Fe7Co (space group R-3m), (01-18) surface | r²SCAN | γ_surf: 2.58 J m-2
TiZn2 Laves phase, (11-20) surface | r²SCAN | γ_surf: 1.78 J m-2
Ni6GaAs (space group #123), (001) surface | r²SCAN | γ_surf: 1.84 J m-2
ordered CuInSe1.5S0.5 (space group #5), (101) surface | r2SCAN+rVV10 | γ_surf: 0.61 J m-2
CoCu3Al6 (space group P3m1), (10-13) surface, no spin | r²SCAN | γ_surf: 1.56 J m-2
Pr2O2S (space group P-3m1), (01-11) surface | r²SCAN | γ_surf: 0.73 J m-2
arsenopyrite-type RuSbTe, (010) surface | r2SCAN+rVV10 | γ_surf: 1.26 J m-2
CaZn2 (space group #74), (011) surface | r²SCAN | γ_surf: 0.70 J m-2